Calculated properties

[HSE] W3Mo2S10, sheet: ionization energy = 6.2 eV
[r²SCAN] In4Se3S, arsenic incorporated on the selenium sublattice (site 3 of 3) in a sheet, 1 in 12 (remark: doubtful): ionization energy = 6.1 eV